DFT results

Within optB88-vdW, HgRh₂IrLa₂ in C2/m, #12 (remark: doubtful: it includes the strain energy of another functional's geometry) is found to have an alloy formation enthalpy from the R3̄m parent compounds La₂Rh₃Hg and La₂Ir₃Hg of -3.349 meV atom⁻¹.